Computed values

PBEsol ΔSCF on r²SCAN+rVV10 geometries run on dried amorphous SiO2, with strained, exposed Si and 1.4 free OH per nm², surface O atom (bonded to 3 Si; 3.7 Å below the adsorbate-free surface's top heavy atom) beside reacted SiPh(OMe)3 (split into C8H11O2Si (on O) and CH3O (on Si)), coverage 0.69 per nm² (remark: its lab check passed, but had no case like this; one small patch, and a learned potential made the glass; the surface is metastable, as it has a lower form; other products may be lower) finished: core-level O 1s binding energy (from the vacuum level of the adsorbate-free surface, calibrated to one measured line) = 538.99 eV, core-level O 1s binding-energy shift (relative to the substrate's own line) = 0.81 eV
rev-vdW-DF2//r²SCAN+rVV10 run on I adsorbed on clean Ag(111), coverage 1.2 nm⁻², reaction HI(g) → I(surface) + 1/2 H2(g), cell area 0.86 nm² (remark: r2SCAN+rVV10 missed its lab check) finished: mean reaction energy (from zero up to this coverage) = -1.48 eV
rev-vdW-DF2 run on subsurface interstitial Cl under the Si-terminated CoSi2(111) surface, 2.0 Cl atoms/nm², most stable site 2.58 to 5.16 Å deep (remark: a whole plane shifted sideways, so it may depend on the slab's size) finished: height of Cl above the clean surface's top atoms = -3.26 Å, distance from Cl to the nearest Co = 2.04 Å, distance from Cl to the nearest Si = 2.13 Å, Bader charge of Cl = -0.94 e
r2SCAN meta-GGA run on Ge in Fd-3m, cubic, substitutional B on the Ge site at the 30° Shockley partial dislocation, Burgers vector 1/6⟨112⟩, line along ⟨110⟩, glide plane (111), core structure: glide set, with its core atoms paired along the line, one defect per 16.1 Å of line (remark: this method missed its lab check in Si) finished: binding energy to the dislocation (positive if they attract, charge -1) = 0.24 eV
ωB97M-V/SMD//B3LYP-D4 run on third transition state in the aqueous cleavage of the Si-N bond of Si(NH2)3-N(CH3)SiH3 (a cluster model of SiCN) by acid hydrolysis with H3O⁺, 3 further explicit waters, etchant at 1 mol/L, associative path; at this point: 2 H transfers finished: Si-N Wiberg bond order (bond to the leaving group) = 0.70, intrinsic atomic orbital charge on the central Si = 1.71 e, intrinsic atomic orbital charge on the leaving N = -1.02 e
ωB97X-D3(BJ) run on transition state of the gas-phase reaction Hf(MeCp)2(CH3)2 + cyclo[OSiH2OSiH2] → Hf(OSiH2OSiH2CH3)(MeCp)2(CH3), singlet path; second reactant: a molecular model of a siloxane ring of two Si; surface modeled: silica finished: Si-C distance (forming bond) = 2.58 Å, Si-C Mayer bond order (forming bond) = 0.26
one-shot HSE06 on r²SCAN+rVV10 orbitals and geometries run on Pbcn Hf0.5Zr0.5O2 (111) slab in vacuum (5 cation layers), (hkl) in the 4.9 × 5.7 × 5.2 Å cell setting, Hf/Zr ordered in alternate planes, in-plane εxx = εyy = +3%, no adsorbates (remark: not checked against measurements; it may have no barrier to the lower form; only metastable; the k-mesh can miss a band edge) finished: electron affinity (from the bulk band edge, polarization's positive face) = 2.12 eV, electron affinity (from the bulk band edge, polarization's negative face) = 2.21 eV
r2SCAN meta-GGA run on Li2MgTl in Fm-3m, r2SCAN structure finished: ballistic conductance per area (across the (001) plane) = 0.628 ×10¹⁵ S/m², ballistic conductance per area (across the (110) plane) = 0.651 ×10¹⁵ S/m², ballistic conductance per area (across the (111) plane) = 0.666 ×10¹⁵ S/m²
rev-vdW-DF2 run on an adlayer of Cp on Si-terminated NiSi2(111), 1.15 nm² cell (remark: not checked against measurements; a forced packing, past saturation) finished: mean formation energy per adsorbate (6.1 per nm², against CH4(g) and H2(g)) = 6.28 eV
LC-ωPBE-D3(BJ)/SMD//B3LYP-D4 run on the aqueous cleavage of the Si-N bond of Si(NH2)2(OH)-NHSiH3 (a cluster model of silicon nitride) by HF with H3PO4, 3 further explicit waters, etchant at 1 mol/L, its parts already together, associative path (remark: this method missed its lab check) finished: Gibbs energy of the product complex relative to the separated reactants (25 °C) = -123.1 kJ/mol
r²SCAN-D4//ωB97X-D3(BJ) run on gas-phase dissociative ionization e⁻ + MoCl3(NCMe) → MoCl3 + MeCN⁺ + 2 e⁻, NCMe: acetonitrile (remark: not checked against measurements) finished: thermochemical threshold energy at 0 K = 12.53 eV
HSE06 on r²SCAN geometries run on β polymorph of Ga2O3 (C2/m) with 9.5×10²⁰ silicon atoms per cm³ in place of 2.5% of its gallium atoms, periodically repeated neutral dopants, site with 4 O neighbors, r2SCAN lattice constants of the pristine host, no SOC (remark: not checked against measurements) finished: dopant scattering potential for electrons (rms matrix element times cell volume, between states 0.67 Å⁻¹ apart and 1.19 eV from the band edge) = 4 eV Å³
optB88-vdW//rev-vdW-DF2 run on the reaction AlI3* → AlI2* + I* on Al/Sc-terminated Al3Sc(111) (remark: the same calculation in rev-vdW-DF2 missed its lab check) finished: activation barrier from the adsorbed reactant = 0.20 eV, energy of the transition state relative to the gas-phase reactant = -2.35 eV
r²SCAN+rVV10 run on Si(110) whose top-layer Si atoms each carry one F, etch step (*Si)(*SiF)2SiF + F(g) → (*SiF)2SiF2 + *Si• (F• breaking the Si-Si back bond), cell area 1.25 nm² (remark: this method missed its lab check on barriers; no saddle was found; semilocal DFT tends to lower or remove radicals' barriers) finished: activation barrier (from the start of the path) = 0.00 eV
PBE0-D3(BJ)/SMD//B3LYP-D4 with no outer waters run on aqueous conversion of [Bi(SO4)(H2O)6]⁺ (capped trigonal prismatic, singlet, ligand bound by 1 sulfuryl O) to [Bi(SO4)(H2O)6]⁺ (square antiprismatic, singlet, ligand bound by 2 sulfuryl O), ligand, in any protonation state: sulfate (remark: not checked against measurements) finished: standard Gibbs energy change at 25 °C = 7.7 kJ/mol
transition-state theory with Eckart tunneling on PBE0-D3(BJ)//ωB97X-D3(BJ) (ωB97X-V for some structures) run on the gas-phase reaction MoOF4 + SiF(OH)(OSiH3)2 → MoO(OSiF(OSiH3)2)F3 + HF, second reactant: a molecular model of a silanol beside a fluoride; surface modeled: silica (remark: not checked against measurements) finished: log10 of the rate constant in cm³ molecule⁻¹ s⁻¹ (100 °C, high-pressure limit) = -18.2, log10 of the rate constant in cm³ molecule⁻¹ s⁻¹ (200 °C, high-pressure limit) = -17.8, log10 of the rate constant in cm³ molecule⁻¹ s⁻¹ (300 °C, high-pressure limit) = -17.5, log10 of the rate constant in cm³ molecule⁻¹ s⁻¹ (400 °C, high-pressure limit) = -17.3
r²SCAN+rVV10 run on a-Al3O3N, reaction Al-N + H2O → Al-OH + H-N of one molecule with one Al-N bond, min. found across such bonds (remark: barely checked against measurements; a learned potential made the glass; probably about 0.2 eV too low, to judge by coupled cluster on molecules; the search is unsure in glasses with a metal; the molecule may have easier ways to react) finished: transition-state energy (relative to the free gas and the empty glass) = 0.28 eV
BEEF-vdW on rescaled rev-vdW-DF2 geometries run on C in place of one Al atom 2.1 Å below the Al/Ni-terminated NiAl(110) surface, C relaxes off the site (remark: the same calculation in rev-vdW-DF2 missed its lab check on pure metals; metastable, as a structure with a displaced host atom lies lower) finished: substitution energy (C taken from gaseous CH4 minus 2 H2, Al returned to solid Al) = 4.90 eV
HISS run on monoclinic HfO2 in P21/c, Te on O's site, on the O site with 4 Hf neighbours at a mean 2.20 Å, net spin 1 μB at charge +5 and 0 μB at charge +4, in a metastable form at charge +4 (remark: it has rearranged away from the named sites; one charge is never the lowest (negative U); an unsure charge correction; the host also self-traps holes; such values missed their lab check) finished: vertical emission energy if radiative (hole capture at charge +4) = 0.61 eV, vertical photoionization energy (hole release from charge +5) = 2.61 eV
r²SCAN-D4//PBE0-D3(BJ) run on gas-phase reaction Ti(NMe2)3(acac) → Ti(NMe2)3 + acac, acac: acetylacetonato (remark: not checked against measurements) finished: bond dissociation enthalpy at 298 K = 437.9 kJ/mol
r2SCAN meta-GGA run on amorphous In-Ga-Zn oxide (In:Ga:Zn = 4:1:1), O atom (bonded to 2 In and 2 Zn; 2.98 Å from the defect) at interstitial H (charge -1; as a hydroxyl; nearest metals Zn at 2.3 Å, In at 2.5 Å, In at 2.6 Å, In at 2.6 Å and In at 2.8 Å) (remark: not checked against measurements; a learned potential made the glass; it may ionize in a larger cell; metals trap two of the electrons, and in HSE06 such forms are almost never as stable as charge +1; without the cell's charged background, about 0.2 eV higher per unit of positive charge; with the core hole its sign may differ) finished: initial-state O 1s binding-energy shift (relative to its element's mean in the defect-free film) = -0.19 eV, initial-state O 1s binding-energy shift (relative to the same atom without the defect) = 0.25 eV
scalar-relativistic CCSD(T) run on carbon–argon neutral-atom pair in isolation, lowest-lying state found, measured from the free-atom dissociation limit (remark: not checked against measurements) finished: interaction energy (1.4 Å apart) = 4.464 eV, interaction energy (1.5 Å apart) = 3.070 eV, interaction energy (1.6 Å apart) = 2.161 eV, interaction energy (1.8 Å apart) = 1.099 eV, interaction energy (2 Å apart) = 0.548 eV, interaction energy (2.2 Å apart) = 0.253 eV
HSE06 ΔSCF on r²SCAN+rVV10 geometries run on bare β-Si3N4(0001), C atom (bonded to H and 2 C, and to Si of the surface; C-C 1.47 to 1.57 Å, C-surface Si 1.95 Å) of intact adsorbed aniline, coverage 0.67 per nm² (remark: not checked against measurements; the surface is metastable, as it has a lower form) finished: core-level C 1s binding-energy shift (relative to C bonded to H and 2 C in gaseous aniline, 1.39 and 1.39 Å from its heavy neighbours) = 0.21 eV
r²SCAN+rVV10 run on bare Ru(0001), reaction [C5H6O2]H* + Ru(dmpd)2 → [C5H6O2]Ru(dmpd)* + Hdmpd (Ru(dmpd)2 = bis(2,4-dimethylpentadienyl)ruthenium) at a full inhibitor layer of acetylacetone (enol) (bound by Hacac → C5H7O2* + ½ H2; 2.5 per nm²), less one molecule per cell,, 1.57 nm² cell (remark: not checked against measurements) finished: reaction energy (from the separated reactants to the adsorbed products) = -0.11 eV, reaction energy (from the separated reactants to the separated products) = -0.06 eV